Simulation summary

Compound & Symmetry & Method & Volume [Å3/atom] \\
\hline
Hf$_3$Cu$_4$As$_2$ & #189 & DFT (r2SCAN) & 15.3 \\